First-principles data

| Formula | Symmetry | Case | Functional | Formation enthalpy [eV] |
|---|---|---|---|---|
| ZnCoO₃ | R3̄, #148 | neutral cobalt vacancy defect, vs. pure elements, 40 atoms/cell | DFT-PBE | 5.58 |